Calculated properties

Crystal & Space group & System & Functional & Remark & Result \\
\hline
orthorhombic TaFeP & Pnma & p-type carriers & r2SCAN + spin-orbit coupling & The undoped crystal's own electrons and holes change the coefficient by 10 μV/K or more up to 10²¹ per cm³ at 300 K, up to 10²¹ at 600 K and up to 10²¹ at 900 K, and the second set's often at heavier doping and lower temperature too. Those values, of which some even have their sign reversed, hang on the overlap, and on giving electrons and holes the same relaxation time. r2SCAN can close a real gap. HSE06 gives these bands no gap & maximum S²σ/τ at 900 K 0.0052 ×10¹⁰ W/(m K² s) \\
monoclinic Sr₃Ge₂N₂ & P2₁/m & free carriers (electrons) & r2SCAN + spin-orbit coupling & The undoped crystal's own electrons and holes change the coefficient by 10 μV/K or more up to 10²¹ per cm³ at 300 K, up to 10²¹ at 600 K and up to 10²¹ at 900 K, and the second set's often at heavier doping and lower temperature too. Those values hang on the overlap, and on giving electrons and holes the same relaxation time. r2SCAN can close a real gap. HSE06 gives these bands no gap & maximum S²σ/τ at 300 K 0.12 ×10¹⁰ W/(m K² s); maximum S²σ/τ at 600 K 0.51 ×10¹⁰ W/(m K² s); maximum S²σ/τ at 900 K 1.3 ×10¹⁰ W/(m K² s) \\
α-SrGe(PO₄)₂ & - & free carriers (electrons) & HSE06 + spin-orbit coupling & - & maximum PF/τ at 300 K with a Seebeck coefficient of at least 100 μV/K in magnitude 3.3 ×10¹⁰ W/(m K² s); maximum PF/τ at 600 K with a Seebeck coefficient of at least 100 μV/K in magnitude 11 ×10¹⁰ W/(m K² s) \\
BaAl2O4 & Ama2 & electrons & HSE06 + spin-orbit coupling & - & maximum S²σ/τ at 300 K 2.8 ×10¹⁰ W/(m K² s); maximum S²σ/τ at 600 K 7.7 ×10¹⁰ W/(m K² s); maximum S²σ/τ at 900 K 14 ×10¹⁰ W/(m K² s) \\
triclinic BaIn(BF₄)F₂ & P1 & free carriers (electrons) & HSE06 + spin-orbit coupling & - & maximum PF/τ at 600 K with a Seebeck coefficient of at least 100 μV/K in magnitude 10 ×10¹⁰ W/(m K² s) \\
KMgBi & P4/nmm & holes & r2SCAN + spin-orbit coupling & The undoped crystal's own electrons and holes change the coefficient by 10 μV/K or more up to 10¹⁸ per cm³ at 600 K and up to 10¹⁹ at 900 K, and the second set's often at heavier doping and lower temperature too. Those values, of which some even have their sign reversed, hang on the gap, and on giving electrons and holes the same relaxation time. r2SCAN usually makes a gap too narrow. HSE06 gives these bands a gap of 0.46 eV & maximum PF/τ at 900 K with a Seebeck coefficient of at least 100 μV/K in magnitude 18 ×10¹⁰ W/(m K² s) \\
D024 HfPt₃ & - & free carriers (electrons) & HSE06 + spin-orbit coupling & - & maximum S²σ/τ at 300 K 0.64 ×10¹⁰ W/(m K² s); maximum S²σ/τ at 600 K 1.7 ×10¹⁰ W/(m K² s); maximum S²σ/τ at 900 K 2.4 ×10¹⁰ W/(m K² s) \\
orthorhombic Sr₂ScGaS₅ & Cmc2₁ & free carriers (electrons) & r2SCAN + spin-orbit coupling & - & maximum S²σ/τ at 300 K 5.3 ×10¹⁰ W/(m K² s); maximum S²σ/τ at 600 K 15 ×10¹⁰ W/(m K² s); maximum S²σ/τ at 900 K 24 ×10¹⁰ W/(m K² s) \\